At the harmonic transition-state theory on optB88-vdW//rev-vdW-DF2 level, SiH₂I₂* dissociation into SiH₂I* and I* on the Si-terminated (112) surface of tetragonal MoSi₂ with 14.5 preadsorbed F atoms per nm² (1.24 nm² cell) (remark: the same calculation in rev-vdW-DF2 missed its lab check on clean surfaces' barriers; the surface itself rearranges; the layer rearranges into a higher form than its reference, and a lower one may exist; the layer has a lower arrangement that the search missed; may include a further rebuilding of the surface; only an estimate, as no saddle converged) shows a log10 of the backward rate constant in s⁻¹ (300 °C, per site at unit coverages) of -25.9.